With DFT-r2SCAN, we obtain for Mn₅Ga intermetallic (Cmmm) an incompressibility of 86 GPa.

With r2SCAN+U, we obtain for the barium nickel oxide BaNi₄O₈ (R3̄m) an incompressibility of 98 GPa.

Calculations on AgIn₃As₂S₂ (P4̄m2) with r2SCAN+rVV10 yield an incompressibility of 61 GPa.

With DFT-r2SCAN, we obtain for Zr₃FeCo₈ intermetallic (P4̄m2) an incompressibility of 172 GPa.

Calculations on CaCu₃Mn₂Ru₂O₁₂ (Pn3̄) with DFT-r2SCAN yield an incompressibility of 212 GPa.

With DFT-r2SCAN, we obtain for Sc₆SbSe₄ (C2/m) an incompressibility of 73 GPa.

Calculations on Ca2AlF7 (Pnma) with DFT-r2SCAN yield an incompressibility of 78 GPa.

Calculations on La₂SbO (P4/nmm) with DFT-r2SCAN yield an incompressibility of 75 GPa.

With r2SCAN+U, we obtain for Sr2CoGe2O7 (P-421m) an incompressibility of 85 GPa.

With DFT-r2SCAN, we obtain for the zirconium tantalum nitride ZrTa₂N (I4/mmm) an incompressibility of 222 GPa.

In experiments on Zr3N4 (cubic, I-43d), the bulk modulus is 224 GPa. With r2SCAN+rVV10, we obtain for Zr3N4 (Pnma) an incompressibility of 211 GPa.

With DFT-r2SCAN, we obtain for ZrSbO₄ (P1̄) an incompressibility of 116 GPa.

Calculations on the zinc manganese fluoride ZnMnF₆ (R3̄) with DFT-r2SCAN yield an incompressibility of 36 GPa.

Calculations on the erbium gallium sulfide Er₃GaS₆ (Cmc2₁) with DFT-r2SCAN yield an incompressibility of 73 GPa.

With r2SCAN+rVV10, we obtain for the silver iodide AgI₄ (P1) an incompressibility of 13 GPa.

Calculations on CsPN2 (C2/c) with DFT-r2SCAN yield an incompressibility of 41 GPa.